Calculated properties

* α-cristobalite SiO$_{2}$(101) surface with 4.9 single silanol groups/nm², reaction O-H* + Ti(OMe)4 → O-Ti(OMe)3* + MeOH (first ligand exchange), 1.63 nm² cell: HSE06-D3(BJ)//r²SCAN+rVV10 calculated gap of the thin slab with its surface states (before the step) 7.75 eV, highest occupied level of the slab (before the step, relative to vacuum) -9.20 eV, lowest unoccupied level of the slab (before the step, relative to vacuum) -1.44 eV, calculated gap of the thin slab with its surface states (at the transition state) 5.59 eV, calculated gap of the thin slab with its surface states (after the step, with any gaseous product gone) 5.82 eV, highest occupied level of the slab (after the step, with any gaseous product gone, relative to vacuum) -7.67 eV